First-principles data

ordered Hg0.5Zn0.5Se0.75Te0.25 (space group Cm), -1.2% biaxial strain in the (001) plane / Stillinger-Weber (force field) (remark: without LO-TO splitting) / top zone-centre optical mode: 308 cm^-1
HfAgCu (space group P4/nmm) / DFT (PBEsol) / frequency of the lowest Γ-point optical mode (negative values denote imaginary frequencies): 75.32 cm^-1
V3Mn2Fe (space group P4/mmm) / r2SCAN meta-GGA (remark: doubtful) / enthalpy of formation: -0.18 eV/atom
CoMoCu (space group P4/nmm), on the lattice of TiMoCu / PET-OMat-S (machine-learned potential) / frequency of the lowest Γ-point optical mode (negative values denote imaginary frequencies): 51.19 cm^-1
Hf2WIn (space group P4/mmm) / optB86b-vdW / density of states within about 0.2 eV of the Fermi energy: 0.523 states/eV per atom / ⟨vF⟩: 4.599 10⁵ m/s
NbZr5C6 (space group P-3m1), on the lattice of NbTi5C6 / r2SCAN meta-GGA / mean nearest-neighbour distance: 2.170 angstrom / average distance from the Zr site to its 6 nearest neighbors: 2.188 angstrom
A-type Y2O3, +1.8% shear strain between [0001] and [11-20] / DFT (PBEsol) / total (electronic + ionic) dielectric constant: 19.6 [measured: unstrained Y2O3 (cubic, Ia-3): static permittivity = 15]
LuSeF (space group P6_3/mmc) / PET-MAD-S 1.6 (machine-learned potential) / average lattice thermal conductivity at 300 K: 3.999 W/m-K / in-plane (⊥ c) lattice thermal conductivity at 300 K: 4.025 W/m-K / lattice contribution to the c-axis thermal conductivity at 300 K: 3.947 W/m-K / isotopically pure lattice thermal conductivity κ_pure at 300 K, averaged over x, y and z: 4.073 W/m-K
Zn4SeS2Te (space group Cm) / DD-RSH-CAM / calculated band-gap energy: 2.15 eV
ZnSc2O4 (space group Fd-3m) / revM06 / calculated band-gap energy: 6.93 eV
Cu3Al (space group R-3m) / DFT (PBEsol) / calculated band-gap energy: 0.00 eV
SrPbCu2P2 (space group P-3m1) / DFT (PBEsol) (remark: without LO-TO splitting) / top zone-centre optical mode: 289 cm^-1